First-principles data

## ZrN in I4/mmm, neutral B interstitial, under +1.6% of biaxial strain in the (001) plane, 32-atom cell
PBEsol results
maximum displacement of a host atom from its unrelaxed position: 1.487 Å

## Hf3TiSe8 in P-3m1, neutral Ti interstitial, 36-atom cell
r²SCAN+D3(BJ) results
maximum displacement of a host atom from its unrelaxed position: 0.126 Å

## Ti₃FeS₆ in P3̄1c, neutral native titanium interstitial, 40-atom cell
r²SCAN results
remark: doubtful
maximum displacement of a host atom from its unrelaxed position: 0.148 Å

## fluorite CeO₂, neutral native oxygen interstitial, 48-atom cell
PBEsol results
maximum displacement of a host atom from its unrelaxed position: 0.184 Å

## Ti₂TaNbC₃ in R3m, neutral native niobium interstitial, 28-atom cell
r²SCAN results
maximum displacement of a host atom from its unrelaxed position: 2.013 Å

## CaAu₇ in Fm3̄m, neutral native gold interstitial, 32-atom cell
r²SCAN results
maximum displacement of a host atom from its unrelaxed position: 0.543 Å

## KCdBiCl₆ in P312, neutral native chlorine interstitial, 27-atom cell
HSE06 results
maximum displacement of a host atom from its unrelaxed position: 1.190 Å

## La₁₀In₃Sb₃ in P6̄2m, neutral native antimony interstitial, 32-atom cell
r²SCAN results
maximum displacement of a host atom from its unrelaxed position: 0.201 Å

## ZnMn₃O₇ in R3̄, neutral native manganese interstitial, 44-atom cell
r²SCAN results
remark: not the ground state
maximum displacement of a host atom from its unrelaxed position: 0.081 Å

## CaPbSn₂O₆ in Amm2, neutral native oxygen interstitial, 30-atom cell
HSE06 results
maximum displacement of a host atom from its unrelaxed position: 1.425 Å

## In₃GaAl₄N₈ in P3m1, neutral lithium at an interstitial site, 48-atom cell
r²SCAN results
maximum displacement of a host atom from its unrelaxed position: 0.144 Å

## TlSnCl3 in P-1, neutral Kr interstitial, 30-atom cell
r²SCAN+rVV10 results
maximum displacement of a host atom from its unrelaxed position: 1.768 Å